Simulation summary

In2ScAlN4 (space group I-4), on the lattice of In2GaAlN4 by DFT-r2SCAN => mean distance to the closest neighbouring atom 1.954 Å, average nearest-neighbor distance at the 4-coordinate Sc site 2.056 Å
V2Mo2O11 (space group R-3m), -1.5% uniaxial strain along [0001], other dimensions held by PBE+D3(BJ) => mean distance to the closest neighbouring atom 1.772 Å, shortest V–neighbor distance in the first coordination shell 1.803 Å, longest V bond length in the first coordination shell 1.925 Å
orthorhombic HfMoP₂ (space group Imm2), -2.4% uniaxial strain along [001], other dimensions held by DFT-PBE => mean distance to the closest neighbouring atom 2.491 Å, shortest Hf–neighbor distance in the first coordination shell 2.567 Å, longest Hf bond length in the first coordination shell 2.587 Å
TiMoN2 (space group P-3m1), on the lattice of HfMoN2 by DFT-PBEsol => mean distance to the closest neighbouring atom 2.209 Å, average nearest-neighbor distance at the 6-coordinate Ti site 2.199 Å
Co3O4 (space group Fd-3m), +1.8% shear strain between [001] and [110] by DFT-PBE => mean distance to the closest neighbouring atom 1.927 Å, shortest Co–neighbor distance in the first coordination shell 1.924 Å, longest Co bond length in the first coordination shell 1.936 Å
MoSn3S8 (space group R-3m), +2% biaxial strain in the (0001) plane, other dimensions held by DFT-PBE => mean distance to the closest neighbouring atom 2.520 Å, shortest Sn–neighbor distance in the first coordination shell 2.634 Å, longest Sn bond length in the first coordination shell 2.652 Å
Hf2TiSe4Te2 (space group P3m1), on the lattice of Hf2ZrSe4Te2 by r²SCAN+D3(BJ) => mean distance to the closest neighbouring atom 2.717 Å, average nearest-neighbor distance at the 6-coordinate Ti site 2.616 Å
tetragonal Ni₃Cu (space group I4/mmm), +3% uniaxial strain along [110], other dimensions held by DFT-PBE => mean distance to the closest neighbouring atom 2.509 Å, shortest Ni–neighbor distance in the first coordination shell 2.509 Å, longest Ni bond length in the first coordination shell 2.584 Å
monoclinic Pt₂AuAg (space group C2/m), +2.25% shear strain between [100] and [010] by DFT-PBEsol => mean distance to the closest neighbouring atom 2.778 Å, shortest Au–neighbor distance in the first coordination shell 2.780 Å, longest Au bond length in the first coordination shell 2.863 Å
PtNiGe2 (space group Pmc21), +2.4% biaxial strain in the (001) plane, other dimensions held by DFT-PBE => mean distance to the closest neighbouring atom 2.453 Å, shortest Ni–neighbor distance in the first coordination shell 2.439 Å, longest Ni bond length in the first coordination shell 2.572 Å
BaPd5 (space group P6/mmm), +6.75% shear strain between [11-20] and [1-100] by DFT (LDA) => mean distance to the closest neighbouring atom 2.711 Å, shortest Pd–neighbor distance in the first coordination shell 2.625 Å, longest Pd bond length in the first coordination shell 2.797 Å
monoclinic ordered HgS₀.₂Te₀.₈ (space group Cm), on the lattice of Cd5STe4 by DFT-PBEsol => mean distance to the closest neighbouring atom 2.725 Å, average nearest-neighbor distance at the 4-coordinate Hg site 2.759 Å
Hf3WC4 (space group Pm-3m), on the lattice of Nb3WC4 by DFT-PBEsol => mean distance to the closest neighbouring atom 2.209 Å, average nearest-neighbor distance at the 6-coordinate Hf site 2.209 Å
Pd5Cu2 (space group C2/m), +3.6% shear strain between [100] and [010] by DFT-PBE => mean distance to the closest neighbouring atom 2.638 Å, shortest Pd–neighbor distance in the first coordination shell 2.611 Å, longest Pd bond length in the first coordination shell 2.867 Å
Pd2MnNiO4 (space group C2/m), on the lattice of Pd2CoNiO4 by DFT-PBE => mean distance to the closest neighbouring atom 1.935 Å, average nearest-neighbor distance at the 6-coordinate Mn site 1.919 Å
monoclinic ordered Sn₀.₂₅Ge₀.₂₅Si₀.₅O₂ (space group P2/m), +2.4% biaxial strain in the (001) plane, other dimensions held by DFT-PBE => mean distance to the closest neighbouring atom 1.874 Å, shortest Ge–neighbor distance in the first coordination shell 1.940 Å, longest Ge bond length in the first coordination shell 1.974 Å
orthorhombic Hf₃SnO₈ (space group Immm), on the lattice of Hf3TiO8 by DFT-PBEsol => mean distance to the closest neighbouring atom 2.043 Å, average nearest-neighbor distance at the 6-coordinate Sn site 2.046 Å
Rb4PdPtC4 (space group C2/m), +3% shear strain between [010] and [100] by DFT-PBEsol => mean distance to the closest neighbouring atom 2.150 Å, shortest Rb–neighbor distance in the first coordination shell 3.114 Å, longest Rb bond length in the first coordination shell 3.935 Å
WN (space group P-6m2), on the lattice of NbN by DFT-PBE => mean distance to the closest neighbouring atom 2.235 Å, average nearest-neighbor distance at the 6-coordinate W site 2.235 Å
rock salt ZrC, +4.5% uniaxial strain along [001], other dimensions held by DFT-PBE => mean distance to the closest neighbouring atom 2.355 Å, shortest C–neighbor distance in the first coordination shell 2.355 Å, longest C bond length in the first coordination shell 2.461 Å
klockmannite CuSe (space group P6₃/mmc), +3% biaxial strain in the (0001) plane, other dimensions held by DFT-PBE => mean distance to the closest neighbouring atom 2.442 Å, shortest Se–neighbor distance in the first coordination shell 2.398 Å, longest Se bond length in the first coordination shell 2.516 Å
TaNb3 (space group Pm-3n), on the lattice of TaMo3 by DFT-PBEsol => mean distance to the closest neighbouring atom 2.604 Å, average nearest-neighbor distance at the 14-coordinate Nb site 2.940 Å
orthorhombic Ag₅CuSn₂ (space group Pmm2), -3% biaxial strain in the (100) plane, other dimensions held by DFT-PBEsol => mean distance to the closest neighbouring atom 2.789 Å, shortest Sn–neighbor distance in the first coordination shell 2.798 Å, longest Sn bond length in the first coordination shell 2.893 Å
trigonal NbCrMo (space group P3m1), on the lattice of NbWMo by DFT-PBEsol => mean distance to the closest neighbouring atom 2.744 Å, average nearest-neighbor distance at the 8-coordinate Cr site 2.751 Å
tetragonal ordered ReW₀.₅Mo₀.₅O₆ (space group P4mm), +1.6% biaxial strain in the (001) plane, other dimensions held by DFT-PBEsol (remark: doubtful: the cell's symmetry or starting geometry may have kept it from a lower structure) => mean distance to the closest neighbouring atom 1.888 Å, shortest W–neighbor distance in the first coordination shell 1.909 Å, longest W bond length in the first coordination shell 1.927 Å
orthorhombic VTiSi₂ (space group Pmmm), on the lattice of ZrTiSi2 by DFT (LDA) => mean distance to the closest neighbouring atom 2.674 Å, average nearest-neighbor distance at the 12-coordinate V site 2.805 Å
α-cristobalite SiO₂ (space group P4₁2₁2), -1.5% uniaxial strain along [001], other dimensions held by DFT-PBE => mean distance to the closest neighbouring atom 1.625 Å, shortest O–neighbor distance in the first coordination shell 1.625 Å, longest O bond length in the first coordination shell 1.625 Å
MgCdSe2 (space group R3m), on the lattice of MgZnSe2 by DFT-PBEsol => mean distance to the closest neighbouring atom 2.489 Å, average nearest-neighbor distance at the 4-coordinate Cd site 2.543 Å
PbSnSSe (space group Amm2), +1.6% uniaxial strain along [100], other dimensions held by rev-vdW-DF2 => mean distance to the closest neighbouring atom 2.722 Å, shortest Se–neighbor distance in the first coordination shell 2.699 Å, longest Se bond length in the first coordination shell 3.036 Å
cubic Pd (space group Fm3̄m), -3% biaxial strain in the (001) plane, other dimensions held by DFT-r2SCAN => mean distance to the closest neighbouring atom 2.681 Å, shortest Pd–neighbor distance in the first coordination shell 2.681 Å, longest Pd bond length in the first coordination shell 2.723 Å
orthorhombic TiO₂ (space group Pnma), +1.5% shear strain between [100] and [001] by DFT-PBEsol => mean distance to the closest neighbouring atom 1.824 Å, shortest O–neighbor distance in the first coordination shell 1.768 Å, longest O bond length in the first coordination shell 1.977 Å
FeCoB2 (space group I-4m2), -2.25% biaxial strain in the (001) plane, other dimensions held by DFT-PBE => mean distance to the closest neighbouring atom 1.933 Å, shortest B–neighbor distance in the first coordination shell 1.781 Å, longest B bond length in the first coordination shell 1.781 Å